Simulation summary

Calculations on A-site-ordered perovskite LaCu3Cr4O12 with r2SCAN+U yield a four-phonon scattering fraction for heat-carrying modes at 300 K from the Boltzmann transport equation with r2SCAN+U of 2.0 %. With r2SCAN+U, we obtain for FeSbO4 (Cmmm) (temperature: 300) a four-phonon scattering fraction for heat-carrying modes at 300 K from the Boltzmann transport equation with r2SCAN+U of 3.9 % and a mean free path at which the normalized cumulative κph reaches 0.5 at 300 K in r²SCAN+U BTE calculations of 58.6 nm. With r2SCAN+U, we obtain for tetragonal Mg2MnF6 (#136) (temperature: 300) a four-phonon scattering fraction for heat-carrying modes at 300 K from the Boltzmann transport equation with r2SCAN+U of 8.9 % and a mean free path at which the normalized cumulative κph reaches 0.5 at 300 K in r²SCAN+U BTE calculations of 16.9 nm. Calculations on Na2WO4 (Fd-3m) with r2SCAN+U yield a four-phonon scattering fraction for heat-carrying modes at 300 K from the Boltzmann transport equation with r2SCAN+U of 11.4 %. With r2SCAN+U+rVV10, we obtain for monoclinic Ca2V3O8 (#12) a four-phonon scattering fraction for heat-carrying modes at 300 K from the Boltzmann transport equation with r2SCAN+U of 4.7 %, a mean free path at which the normalized cumulative κph reaches 0.5 at 300 K in r²SCAN+U BTE calculations of 35.6 nm and a fraction of bulk lattice thermal conductivity retained at a grain size of 50 nm (dispersion-corrected r2SCAN+U, 300 K) of 59.4 %. With r2SCAN+U+rVV10, we obtain for tetragonal GdBi3O4Cl4 (#99) (temperature: 300) a four-phonon scattering fraction for heat-carrying modes at 300 K from the Boltzmann transport equation with r2SCAN+U of 6.7 % and a mean free path at which the normalized cumulative κph reaches 0.5 at 300 K in r²SCAN+U BTE calculations of 13.4 nm. With r2SCAN+U, we obtain for Gd3CuO6 (P-1) (temperature: 300) a four-phonon scattering fraction for heat-carrying modes at 300 K from the Boltzmann transport equation with r2SCAN+U of 15.3 % and a mean free path at which the normalized cumulative κph reaches 0.5 at 300 K in r²SCAN+U BTE calculations of 20.0 nm. With r2SCAN+U, we obtain for Li2NiO3 (C2/m) a four-phonon scattering fraction for heat-carrying modes at 300 K from the Boltzmann transport equation with r2SCAN+U of 12.8 %. Calculations on CaCrF5 (C2/c) (temperature: 300) with r2SCAN+U yield a four-phonon scattering fraction for heat-carrying modes at 300 K from the Boltzmann transport equation with r2SCAN+U of 30.6 % and a mean free path at which the normalized cumulative κph reaches 0.5 at 300 K in r²SCAN+U BTE calculations of 3.0 nm. With r2SCAN+U, we obtain for triclinic Na2Ni3O5 (#2) (temperature: 300) a four-phonon scattering fraction for heat-carrying modes at 300 K from the Boltzmann transport equation with r2SCAN+U of 16.9 % and a mean free path at which the normalized cumulative κph reaches 0.5 at 300 K in r²SCAN+U BTE calculations of 15.8 nm. With r2SCAN+U, we obtain for trigonal BiNiIO6 (#149) (temperature: 300) a four-phonon scattering fraction for heat-carrying modes at 300 K from the Boltzmann transport equation with r2SCAN+U of 7.6 % and a mean free path at which the normalized cumulative κph reaches 0.5 at 300 K in r²SCAN+U BTE calculations of 22.5 nm. Calculations on tetragonal Sc2MoO6 (#136) with r2SCAN+U yield a four-phonon scattering fraction for heat-carrying modes at 300 K from the Boltzmann transport equation with r2SCAN+U of 12.0 %. With r2SCAN+U, we obtain for triclinic Ca3Cu2(AsO4)4 (#1) a four-phonon scattering fraction for heat-carrying modes at 300 K from the Boltzmann transport equation with r2SCAN+U of 22.5 %. Calculations on Ni2Mn3O8 (C2/m) with r2SCAN+U+rVV10 yield a four-phonon scattering fraction for heat-carrying modes at 300 K from the Boltzmann transport equation with r2SCAN+U of 3.0 % and a mean free path at which the normalized cumulative κph reaches 0.5 at 300 K in r²SCAN+U BTE calculations of 120.6 nm. Calculations on SrV3O8 (C2/c) (temperature: 300) with r2SCAN+U yield a four-phonon scattering fraction for heat-carrying modes at 300 K from the Boltzmann transport equation with r2SCAN+U of 9.0 % and a mean free path at which the normalized cumulative κph reaches 0.5 at 300 K in r²SCAN+U BTE calculations of 19.0 nm. With r2SCAN+U, we obtain for hexagonal Mg2Sn3O8 (#186) a four-phonon scattering fraction for heat-carrying modes at 300 K from the Boltzmann transport equation with r2SCAN+U of 3.0 %. Calculations on orthorhombic MnVO4 (#63) (temperature: 300) with r2SCAN+U yield a four-phonon scattering fraction for heat-carrying modes at 300 K from the Boltzmann transport equation with r2SCAN+U of 4.1 % and a mean free path at which the normalized cumulative κph reaches 0.5 at 300 K in r²SCAN+U BTE calculations of 16.5 nm. With r2SCAN+U+rVV10, we obtain for trigonal ZrVCl6 (#163) a four-phonon scattering fraction for heat-carrying modes at 300 K from the Boltzmann transport equation with r2SCAN+U of 13.0 % and a mean free path at which the normalized cumulative κph reaches 0.5 at 300 K in r²SCAN+U BTE calculations of 15.4 nm. With r2SCAN+U, we obtain for LaMoO3 (Pnma) (temperature: 300) a four-phonon scattering fraction for heat-carrying modes at 300 K from the Boltzmann transport equation with r2SCAN+U of 7.8 % and a mean free path at which the normalized cumulative κph reaches 0.5 at 300 K in r²SCAN+U BTE calculations of 50.0 nm. Calculations on tetragonal ZnAlCrO4 (#91) (temperature: 300) with r2SCAN+U yield a four-phonon scattering fraction for heat-carrying modes at 300 K from the Boltzmann transport equation with r2SCAN+U of 3.0 % and a mean free path at which the normalized cumulative κph reaches 0.5 at 300 K in r²SCAN+U BTE calculations of 172.8 nm. With r2SCAN+U, we obtain for Ca2VO3 (C2/m) (temperature: 300) a four-phonon scattering fraction for heat-carrying modes at 300 K from the Boltzmann transport equation with r2SCAN+U of 4.7 % and a mean free path at which the normalized cumulative κph reaches 0.5 at 300 K in r²SCAN+U BTE calculations of 87.1 nm. With r2SCAN+U, we obtain for La2FeAlO6 (P21/c) (temperature: 300) a four-phonon scattering fraction for heat-carrying modes at 300 K from the Boltzmann transport equation with r2SCAN+U of 8.7 % and a mean free path at which the normalized cumulative κph reaches 0.5 at 300 K in r²SCAN+U BTE calculations of 18.4 nm. Calculations on Cu2Zn3Sb4O16 (P1) with r2SCAN+U yield a four-phonon scattering fraction for heat-carrying modes at 300 K from the Boltzmann transport equation with r2SCAN+U of 16.6 %. Calculations on Ni5O8 (R-3m) (temperature: 300) with r2SCAN+U yield a four-phonon scattering fraction for heat-carrying modes at 300 K from the Boltzmann transport equation with r2SCAN+U of 2.9 % and a mean free path at which the normalized cumulative κph reaches 0.5 at 300 K in r²SCAN+U BTE calculations of 79.6 nm. With r2SCAN+U, we obtain for tetragonal SnVO4 (#109) (temperature: 300) a four-phonon scattering fraction for heat-carrying modes at 300 K from the Boltzmann transport equation with r2SCAN+U of 16.4 % and a mean free path at which the normalized cumulative κph reaches 0.5 at 300 K in r²SCAN+U BTE calculations of 13.1 nm. With r2SCAN+U, we obtain for triclinic AuTaO4 (#2) a four-phonon scattering fraction for heat-carrying modes at 300 K from the Boltzmann transport equation with r2SCAN+U of 4.0 %. Calculations on triclinic MnGe(P2O7)2 (#1) (temperature: 300) with r2SCAN+U yield a four-phonon scattering fraction for heat-carrying modes at 300 K from the Boltzmann transport equation with r2SCAN+U of 15.8 % and a mean free path at which the normalized cumulative κph reaches 0.5 at 300 K in r²SCAN+U BTE calculations of 46.7 nm. With r2SCAN+U, we obtain for monoclinic lanthanum(III) molybdate (#15) a four-phonon scattering fraction for heat-carrying modes at 300 K from the Boltzmann transport equation with r2SCAN+U of 16.0 %.